DFT results

With PBEsol+SOC, we obtain for Mn2Fe3Pt2Ni3 [P4/mmm] (remark: doubtful) an electronic density of states near the Fermi level (within about 0.2 eV) of 0.853 states/eV per atom, a largest single-site spin moment (m_max) of 3.245 μB and a largest single-atom μ_orb (magnitude) of 0.063 μB.
Calculations on Sr2Pd3CuBi4 [P-4m2] with r2SCAN yield an electronic density of states near the Fermi level (within about 0.2 eV) of 0.425 states/eV per atom.